Simulation summary

Formula  Symmetry  Case  Functional  Net spin moment of the cell [μB]  Largest spin moment on one atom [μB]
GaAl$_{5}$As$_{3}$Sb$_{3}$  Pm, monoclinic  Ti replacing Al (site 2 of 5), sublattice concentration 1/20  GGA-PBEsol  1  0.772